First-principles data

Mo2Se3Te, neutral Se-on-Te antisite in a sheet, supercell size: 36 atoms by DFT-HSE06 → height between the outermost atoms 3.540 Å, mean outward shift of the defect site's first shell of neighbours -0.010 Å, largest shift of a host atom 0.065 Å